DFT results

1. Nb5MoN6 in No. 38: r²SCAN density of states within about 0.4 eV of the Fermi energy 0.185 states/eV per atom
2. SbNiO3 in No. 99, in the SbMnO3 lattice: rev-vdW-DF2 density of states within about 0.4 eV of the Fermi energy 0.494 states/eV per atom, highest spin magnetic moment among all atomic sites 0.659 Bohr magnetons
3. Mo3ReS8 in No. 44, -2.4% axial strain in the [100] direction: GFN1-xTB (tight binding) (remark: doubtful: it relaxed to a cell whose proportions differ from the given one's by over 8%) density of states within about 0.4 eV of the Fermi energy 0.238 states/eV per atom, E_strain 3.552 meV atom⁻¹, σ_uniaxial (tensile > 0) -2.607 GPa
4. MoRu3 in No. 156: revPBE density of states within about 0.4 eV of the Fermi energy 0.921 states/eV per atom
5. Ru5Co3Al8 in No. 47: r²SCAN density of states within about 0.4 eV of the Fermi energy 0.525 states/eV per atom
6. NaGe5 in P-421m, -1% uniaxial strain along [110]: r2SCAN+rVV10 density of states within about 0.4 eV of the Fermi energy 0.178 states/eV per atom
7. Ti10CuSn6 in No. 162: GGA-PBEsol density of states within about 0.4 eV of the Fermi energy 0.973 states/eV per atom
8. TiCoSi in No. 62, in the VCoSi lattice: LAK (remark: doubtful: the average over energy may be far from the value at the Fermi level itself, and can even change the other way) density of states within about 0.4 eV of the Fermi energy 0.659 states/eV per atom
9. AlP2N3 in No. 12, biaxially strained by -0.5% in the (001) plane: rev-vdW-DF2 (remark: doubtful) density of states within about 0.4 eV of the Fermi energy 0.168 states/eV per atom
10. ordered CdTe0.5Se0.5 in No. 99: rVV10 density of states within about 0.4 eV of the Fermi energy 0.204 states/eV per atom
11. SbB5N6 in No. 38: LDA (remark: doubtful) density of states within about 0.4 eV of the Fermi energy 0.230 states/eV per atom
12. W2TiVO8 in No. 8: revTPSS density of states within about 0.4 eV of the Fermi energy 0.293 states/eV per atom
13. LaFe4P12 in No. 204, biaxially strained by +1% in the (001) plane: MS2 (remark: doubtful) density of states within about 0.4 eV of the Fermi energy 0.276 states/eV per atom
14. Ta5MoC6 in P-3m1: GGA-PBE density of states within about 0.4 eV of the Fermi energy 0.364 states/eV per atom
15. TaNbCN in P-6, -2% uniaxial strain along [0001]: GGA-PBE density of states within about 0.4 eV of the Fermi energy 0.388 states/eV per atom, E_strain 8.136 meV atom⁻¹, σ_uniaxial (tensile > 0) -10.86 GPa
16. WTa3S3Se5 in Pm: LDA density of states within about 0.4 eV of the Fermi energy 0.513 states/eV per atom